Q: What does r2SCAN give for the Σ73 (11 5 0)[001] symmetric tilt grain boundary in bcc Mo?
A: The shortest Mo-Mo distance is 2.41 Å.